DFT results

BiSb5Te9, sheet, +2% uniaxial strain in its plane, at right angles to a shortest lattice vector, other dimensions held
functional: revPBE
electron affinity χ: 4.44 eV

tin disulfide, sheet
functional: PBEsol0
electron affinity χ: 4.66 eV

GaInSe2, sheet, +3.2% uniaxial strain along a shortest lattice vector, other dimensions held
functional: DFT (PBEsol)
remark: doubtful
electron affinity χ: 4.74 eV

SSe3SnZr, sheet
functional: HSEsol
remark: doubtful: the step to a band edge, which was taken from another method's bands, may not hold here
electron affinity χ: 6.18 eV

zinc thioaluminate, sheet
functional: DFT (PBEsol)
electron affinity χ: 3.60 eV

TlI, sheet
functional: HSE06@PBE
electron affinity χ: 2.34 eV

CdH2O2, sheet, -2% biaxial strain in its plane
functional: HSE06@PBE
electron affinity χ: 1.76 eV

InSbSeTe2, sheet, on the lattice of BiSbSeTe2
functional: HSE03
remark: doubtful
electron affinity χ: 4.41 eV

Ga2SeS, sheet
functional: PBE0@PBE
remark: doubtful
electron affinity χ: 3.47 eV

MoSe4W, sheet
functional: LAK
electron affinity χ: 3.62 eV

GeS4Sn, sheet
functional: HSE06+D3(BJ)
electron affinity χ: 5.34 eV

GeSb2Se2Te2, sheet
functional: DFT (LDA)
remark: doubtful
electron affinity χ: 5.58 eV

C2SbTa, sheet
functional: LDA+U
remark: doubtful
electron affinity χ: 5.23 eV

GaN, sheet
functional: HSE06@PBE
electron affinity χ: 2.63 eV

PtSe4Sn, sheet
functional: DFT (PBEsol)
electron affinity χ: 4.65 eV

SnGe3Se4, sheet, -0.8% biaxial strain in its plane
functional: HSE06@PBE
remark: doubtful
electron affinity χ: 3.18 eV